DFT results

Calculations on the recoil ejection of HfF5 from the surface of HfO2(-111) (monoclinic), bare then modified, O ⟶ 2 F at 10.7 nm⁻² (HfF5 with its shared ligands kicked outward normal to the surface, its Hf bonded to 2 surface F atoms and its F atoms making 3 bonds to surface Hf, Hf 1.89 Å under the uppermost atom, 1.31 nm², 0 K) with r²SCAN molecular dynamics (remark: not checked against measurements; may be off, as the trajectory didn't conserve energy well; the threshold for a recoil of one of its atoms alone could be quite different) yield a threshold recoil energy (at which the Hf leaves as HfF4) of 8.52 eV.

Calculations on Ge interfacial diffusion along the coincidence boundary between Cu(111) and 3C-SiC(111) terminated by Si (periodic interface cell with 13:9 surface cells, 13.9° between the lattices, SiC strain -1.4% × -1.4%) with r2SCAN (remark: this method missed its lab check; an idealized interface) yield a segregation energy from its most stable site in bulk Cu (negative if bound) of -0.45 eV.

With DD-RSH-CAM, we obtain for interstitial Cu in MgZn3Se4 (P-43m) (an ordered alloy) a distance from the Cu atom to its nearest neighbour, Se (charge +1) of 2.50 Å.

Calculations on the reaction Si-N + HCl → Si-Cl + H-N of one molecule with one Si-N bond in a-Hf2Si2O5N2 (at one 1.78 Å bond picked for a low product and as typical, with the attacked Si bonded to 3 O and 1 N, and the leaving N to 3 Si at angles of 116° and 120° to the bond) with r²SCAN+rVV10 (remark: this method missed its lab check on reaction energies; a learned potential made the glass; the search is unsure in glasses with a metal; the molecule falls apart with no barrier) yield a reaction energy (from the free gas and the empty glass, negative if favourable) of -1.18 eV.

Calculations on Pt diffusion via vacancies in Ni2Si (Pnma, orthorhombic) (Ni sublattice, paired with V_Ni, lattice parameters b < a < c) with RPBE on r²SCAN geometries (remark: not checked against measurements; activation energies built on it missed their lab check) yield a migration barrier (along [010]) of 1.20 eV, a upper bound on the migration barrier (within the (100) plane) of 1.30 eV, a upper bound on the migration barrier (in all three dimensions) of 1.47 eV and a top of the highest hop in which the guest moves (above the lowest guest-vacancy pair) of 0.92 eV.

With PBE0-D3(BJ)//ωB97X-D3(BJ), we obtain for gaseous BMe2(dmae) (name: (2-dimethylaminoethoxy)dimethylborane) (remark: not checked against measurements) a vertical ionization energy of 8.30 eV and an adiabatic ionization energy (the cation is in loosely held pieces) of 7.58 eV.

With r2SCAN, we obtain for a Ga vacancy near the interface of pseudomorphic In0.5Ga0.5As on InP(001) (2.3 Å into the In0.5Ga0.5As from interface 1, at a site bonded to 4 As) (remark: one site in one model; shallow levels aren't counted; the defect moves or rebonds away from this site) a stable charge across the gap of In0.5Ga0.5As of 1 e.

Calculations on cleavage fracture on (111) planes in GaAs (F-43m, cubic) (complementary Ga- and As-terminated surfaces, initial interplanar distance 2.46 Å at the cleavage plane) with r2SCAN yield a largest atomic magnetic moment (at a rigid opening of 1.9 Å) of 0.21 μB, a largest atomic magnetic moment (at a rigid opening of 2.6 Å) of 0.25 μB and a largest atomic magnetic moment (at a rigid opening of 3.6 Å) of 0.26 μB.

Calculations on a Mn adatom on Zn(0001) with transition-state theory on RPBE with r²SCAN+rVV10's prefactor (remark: the same calculation in r2SCAN+rVV10 missed its lab check on barriers; the search for paths was incomplete; a saddle lies slightly off the traced path; functionals disagree on its spin; only a scale, as the barrier is under 3 kT) yield a rate per path of hopping in the easiest direction (250 °C) of 1.3e+11 s⁻¹ and a rate per path of hopping in the easiest direction (400 °C) of 2.3e+11 s⁻¹.

Calculations on an O atom (bonded to 3 In and 1 Ga; 2.93 Å from the defect) at interstitial H (charge +1; as a hydroxyl; nearest metals In at 2.5 Å, In at 2.5 Å, In at 2.8 Å, In at 3.0 Å and In at 3.1 Å) in amorphous In-Ga-O with In:Ga = 2:1 with r2SCAN (remark: not checked against measurements; a learned potential made the glass; without the cell's charged background, about 0.2 eV higher per unit of positive charge; with the core hole its sign may differ) yield an initial-state O 1s binding-energy shift (relative to its element's mean in the defect-free film) of 0.03 eV and an initial-state O 1s binding-energy shift (relative to the same atom without the defect) of 0.03 eV.

Calculations on a C atom (in C2H5O; bonded to 2 H, O and C) of reacted EtOH (split into C2H5O (on Al) and H (on O)) on bare a-Al2O3 (adsorbed at a surface density of 0.90 × 10¹⁴ per cm²) with PBEsol ΔSCF on r²SCAN+rVV10 geometries (remark: not checked against measurements; one small patch, and a learned potential made the glass; other products may be lower) yield a core-level C 1s binding-energy shift (relative to C bonded to 2 H, O and C in gaseous EtOH) of -0.59 eV.

With rev-vdW-DF2, we obtain for the band of the Si-O stretch of OH bonded to Hf and Si (one mode per cell) at the reacting site after the step O-HfBr3* + NH3 → O-HfBr2(NH2)* + HBr (earlier: HfBr4 binds at O-H and loses Br as HBr) on α-cristobalite SiO2(101) with a single-silanol density of 4.9 nm⁻² (supercell cross-section 1.6 nm²) (remark: not checked against measurements; the product may have lower forms) an infrared intensity (per cell, field normal to the surface) of 56 km/mol.

Calculations on Be diffusion via vacancies in NiAl (Pm-3m, cubic) (on the Al sublattice, in a pair with one Al vacancy) with RPBE on r²SCAN geometries (remark: the same calculation in r2SCAN missed its lab check; an upper bound) yield an activation energy of diffusion at a fixed vacancy concentration of 1.76 eV.

Calculations on Nb_i in amorphous Ru46W28N26 (geometry-optimized from the largest cavities, site average) with r2SCAN (remark: a learned potential made the glass) yield a Bader charge of Nb (at the easiest hop's saddle) of 1.60 e, a Bader volume of Nb (at the easiest hop's saddle) of 12.3 Å³, a magnetic moment of Nb (at the easiest hop's saddle) of 0 μB and a distance from Nb to its nearest atom (at the easiest hop's saddle) of 2.03 Å.

Calculations on a bilayer of H-MoSTe (S-Mo-Te from the bottom) on H-MoSTe (Te-Mo-S from the bottom) in AbA CbC stacking (sites lettered from the bottom, anions in capitals) with LDA (remark: not checked against measurements; rough, as the gap is nearly or fully closed) yield an energy relative to AbA BaB stacking of -13.93 meV per unit cell, an interlayer spacing between the facing atomic planes of 2.655 Å, an interlayer shear mode of rigid layers of 24.7 cm-1 and an interlayer breathing mode of rigid layers of 29.5 cm-1.

Calculations on CH2CHCH2-precovered (6.3 nm⁻²), Si-terminated CoSi2(111) with adsorbed SiHCl3 (cell cross-section 1.12 nm^2) with rev-vdW-DF2 (remark: the surface itself rearranges; the search may have missed a lower arrangement of the layer) yield a net Bader charge on the adsorbate of 0.00 e, a work function change on adsorption of 0.22 eV and a highest harmonic wavenumber of the adsorbate of 2261 cm-1.